DFT results

formula	symmetry	system	theory	longest distance from Ti to its first shell of neighbours [Å]	change in volume [%]
Mo1 N3 Ti1 V1	Imm2	at a pressure of 3 GPa	r²SCAN	2.104	-0.941